HSE06+SOC run on CdS₀.₆₈₇₅Te₀.₃₁₂₅/AlAs₀.₁₂₅Sb₀.₈₇₅ interface, strained to InAs (110) finished: valence band offset (CdS₀.₆₈₇₅Te₀.₃₁₂₅ relative to AlAs₀.₁₂₅Sb₀.₈₇₅) = -0.910 eV, theoretical E_g(CdS₀.₆₈₇₅Te₀.₃₁₂₅) = 1.282 eV, theoretical E_g(AlAs₀.₁₂₅Sb₀.₈₇₅) = 1.487 eV
r2SCAN+rVV10 run on PdTe₂(0001) [P3̄m1] grown on CaAgP(101̄0) [P6̄2m] (remark: this method failed a lab check: work of separation) finished: work of separation (WoS) = 1.35 J m⁻²
r2SCAN+rVV10 with HSE06 band edges run on AlGaAs₂(100) [P4̄m2] [zincblende (110)]/NaLuS₂(101̄4) [R3̄m] finished: valence band offset (AlGaAs₂ relative to NaLuS₂) = 1.75 eV, conduction band offset (AlGaAs₂ relative to NaLuS₂) = 0.26 eV
r²SCAN run on YSi/AlGaN₂(101̄0) interface finished: interfacial energy γ = 0.89 J m⁻²